Simulation summary

* InP (indium monophosphide), V_In–Se_P complex, charge -2: r²SCAN Bader charge of P (mean over 3 atoms 2.8 Å from the defect's centre) -0.67 e, Bader charge of In (mean over 3 atoms 3.3 Å from the defect's centre) 0.85 e, Bader charge of In (mean over 6 atoms 4.2 Å from the defect's centre) 0.79 e, Bader charge of In (mean over 3 atoms 5.0 Å from the defect's centre) 0.79 e